Calculated properties

ωB97X-D3(BJ) gives gaseous Y(SMe)3⁺ (doublet, cation of: tris(methanethiolato)yttrium) a Hirshfeld charge q(Y) of 0.76 e, a least positive Hirshfeld charge on one methanethiolato ligand of -0.05 e, a most positive Hirshfeld charge on one methanethiolato ligand of 0.15 e, an unpaired spin population on yttrium from Hirshfeld analysis of 0.01, a lowest Hirshfeld spin population on one methanethiolato ligand of 0.00 and a highest Hirshfeld spin population on one methanethiolato ligand of 0.52.